bare amorphous HfO2, tetrakis(dimethylamido)hafnium adsorbed on a full inhibitor layer of butanethiol (bound by BuSH → C4H9S* + H*; 0.8 per nm²), 1.19 nm² cell
functional: transition-state theory on r2SCAN+rVV10
remark: not checked against measurements; one patch of a glass that a learned potential made; with estimated vibrations
activation energy of non-dissociative desorption at 250 °C (Arrhenius): 3.19 eV
base-10 logarithm of the Arrhenius A factor for non-dissociative desorption in s⁻¹ at 250 °C: 22.6
log10 k_des (k_des in s⁻¹) for desorption of the intact molecule at 150 °C: -15.4
log10 k_des (k_des in s⁻¹) for desorption of the intact molecule at 250 °C: -8.1
log10 k_des (k_des in s⁻¹) for desorption of the intact molecule at 350 °C: -3.2